Computed values

Formula & Case & Theory & Remark & Energy relative to bulk rutile (P42/mnm) and isolated O2 at 0 K [meV per cation] \\
\hline
free-standing TiO2 in the rutile structure (P42/mnm, (001) slab, thickness = 10 cation layers) & 2×2 cell, with 3 × (O added as a peroxide) on each face per 84 Å² cell & LDA on r2SCAN+rVV10 geometries & not checked against measurements; these methods wrongly put other TiO2 phases below rutile & 404.5 \\